Calculations on KAu2PuBr8 [P-1] with r2SCAN+rVV10 yield a K 3p PDOS per atom integrated over occupied states of 6.0, a VBM-referenced center of mass of the occupied K 3p partial DOS of -12.38 eV, an Au 5d PDOS per atom integrated over occupied states of 9.6, a VBM-referenced center of mass of the occupied Au 5d partial DOS of -2.61 eV, a Pu 6d PDOS per atom integrated over occupied states of 2.3 and a Pu 5f PDOS per atom integrated over occupied states of 5.0.
Calculations on V4Ru5Zn [P4/mmm] with DFT-r2SCAN yield a L* value of 83, a CIELAB a* of 0.00, a CIELAB b* (+ yellow, − blue) of -1 and a C* of 1.
With DFT-HSE06, we obtain for Ba3RuO6 [P21/c] a calculated bandgap energy of 1.36 eV.
With r2SCAN+rVV10, we obtain for C11H16O2S5 [P21] an electron effective mass along [010] of 8.8 m0 and an electron mass parallel to the a-axis of 40 m0.